Calculated properties

[optB88-vdW] orthorhombic BaMgCdSb₂ (#22): volume per atom = 31.2 Å3/atom
[DFT-PBEsol] Au2AgIn2Sn (P-4m2), -2.25% biaxial strain in the (001) plane: volume per atom = 22.5 Å3/atom
[PET-MAD-S 1.6 (machine-learned potential)] monoclinic BaCuBiSe₃ (#11): volume per atom = 28.4 Å3/atom
[PET-MAD-S 1.6+D3(BJ) (machine-learned potential)] rhombohedral Y₃Se₂SF₃ (#155): volume per atom = 17.6 Å3/atom
[DFT-PBEsol] trigonal NbWHfC₃ (#156): volume per atom = 13.9 Å3/atom
[MACE-MPA-0 (machine-learned potential)] monoclinic Sr₂SiGeO₆ (#4): volume per atom = 15.4 Å3/atom
[SevenNet-0+D3(BJ) (machine-learned potential)] monoclinic Mg₂ZrTi₃O₁₀ (#8): volume per atom = 12.0 Å3/atom
[DFT-PBEsol] tetragonal magnesium indium selenide (MgIn₂Se₄) (#97): volume per atom = 25.4 Å3/atom
[HISS] orthorhombic Co₂ZnSi (#65): volume per atom = 10.5 Å3/atom
[rSCAN] Ti2SiN (R3m): volume per atom = 12.2 Å3/atom
[r2SCAN+SOC] trigonal YPd₂CuGa₂ (#164): volume per atom = 17.1 Å3/atom
[TM] cubic Sc₄PSe₃ (#221), (111) in-plane biaxial strain of -1%: volume per atom = 19.4 Å3/atom
[DFT (LDA)] tetragonal LaHgBiO (#129): volume per atom = 22.9 Å3/atom
[DFT-PBEsol] cubic VW (#227): volume per atom = 14.3 Å3/atom
[EAM (force field)] Ta4CuAg2 (Cmmm): volume per atom = 17.5 Å3/atom
[SevenNet-l3i5 (machine-learned potential)] tetragonal LaY₃Sc₄Sb₄ (#107): volume per atom = 26.7 Å3/atom
[MACE-MPA-0 (machine-learned potential)] rhombohedral scandium(III) sulfide (Sc₂S₃) (#167): volume per atom = 21.3 Å3/atom
[DFT-r2SCAN] ScZr3N4 (Pm-3m): volume per atom = 11.9 Å3/atom
[DFT-PBEsol] orthorhombic CoBiTe (#31): volume per atom = 21.6 Å3/atom
[r2SCAN+SOC] hexagonal LuCuSn (#186): volume per atom = 20.4 Å3/atom
[DFT-PBEsol] tetragonal ordered Sc₀.₅Al₀.₅N (#123), under an applied pressure of 4.5 GPa: volume per atom = 9.8 Å3/atom
[DFT-PBEsol] rhombohedral Hf₂CAl (#160): volume per atom = 16.3 Å3/atom
[DFT-PBEsol] HfNb5Pd2 (Immm), -1% biaxial strain in the (100) plane: volume per atom = 17.0 Å3/atom
[DFT-r2SCAN] CoCu2In2 (P3m1) (remark: doubtful): volume per atom = 16.4 Å3/atom